DFT results

Compound	Space group	Case	Method	Remark	Result
ZrTi5S8	Cmmm	-	r²SCAN	-	N(E) within ~0.4 eV of E$_F$ 0.712 states/eV per atom
titanium iron aluminum oxide Ti$_4$FeAl$_2$O	P$\bar{3}$m1	-	HSE06	doubtful: a missing or small moment may come from starting with too little spin, or none	magnetic moment 0.00 μB/atom
PuOs$_2$Sn$_2$ intermetallic	I4/mmm	-	optB86b-vdW	doubtful: it includes the strain energy of another functional's geometry	ΔE$_f$ 0.19 eV/atom
Cd$_2$Hg$_2$STe$_3$	R3m	-	r²SCAN	-	cell volume per atom 33.0 Å3/atom
PbCd$_2$SSe$_2$	Imm2	-	r²SCAN	-	electron effective mass 0.30 m_e
scandium nickel aluminum germanide Sc$_2$NiAl$_4$Ge$_2$	I4/mmm	-	r²SCAN	-	computed band-gap energy 0.00 eV
GaSb4P2As3	R3m	-	r²SCAN	-	cell volume per atom 33.3 Å3/atom
zinc manganese tin oxide ZnMn$_2$SnO$_6$	R3	magnetic ordering: ferromagnetic	r²SCAN	-	hole effective mass (harmonic mean over directions) 0.671 m_e; maximum site-projected spin moment 4.080 μB
Ti$_2$Rh$_2$Co$_2$ZnAl	Imma	-	r²SCAN	-	cell volume per atom 12.9 Å3/atom
FeCoPtNi	Pmmm	-	EAM (force field)	-	K$_0$ 185 GPa
RbGdSeS	P2/m	on the lattice of CsGdSeS	LDA+U+SOC	-	maximum site-projected spin moment 6.835 μB; magnitude of the largest atomic orbital magnetic moment 0.013 μB
AgNi2VS4	P-42m	-1% biaxial strain in the (001) plane	MACE-MPA-0 (machine-learned potential)	-	cell volume per atom 20.7 Å3/atom
cobalt chromium rhodium selenide CoCrRhSe$_4$	Cm	UUD spin structure	AM05	-	computed band-gap energy 0.00 eV
SrCa4O5	C2/m	-	MACE-MPA-0 (machine-learned potential)	-	ΔE$_f$ -3.03 eV/atom
strontium cobalt osmium oxide Sr$_2$CoOsO$_6$	I4/m	-	BEEF-vdW	-	cell volume per atom 12.6 Å3/atom
calcium silver telluride CaAgTe$_2$	P4/mmm	-	PBEsol	-	N(E) within ~0.2 eV of E$_F$ 0.482 states/eV per atom; mean Fermi velocity ⟨v$_F$⟩ 5.360 10⁵ m/s